Task: estimate the HSE06 result for a P-on-Ge substitution (PGe) (site 1 of 5) in Ge$_{13}$Si [#146] (3.85% P doping).
Answer: calculated largest energy gap near the Fermi level 0.625 eV and calculated E$_{gap}$ (HOMO-LUMO) 0.000 eV

Task: estimate the r²SCAN result for an Y-on-Mg substitution (YMg) in alpha-Mg$_{2}$C$_{3}$ (site fraction 1/16).
Answer: calculated largest energy gap near the Fermi level 1.710 eV and calculated E$_{gap}$ (HOMO-LUMO) 0.000 eV

Q: What does HSE06 give for SrAg2Te2 [P-3m1]?
A: The calculated largest energy gap near the Fermi level is 1.879 eV and the calculated E$_{gap}$ (HOMO-LUMO) is 1.879 eV.

Q: What does HSE12s give for CdSnP$_{2}$ chalcopyrite?
A: The calculated largest energy gap near the Fermi level is 1.232 eV and the calculated E$_{gap}$ (HOMO-LUMO) is 1.232 eV.
Measurements on it find a band gap of 1.17 eV (chalcopyrite, direct, lowest interband transition A).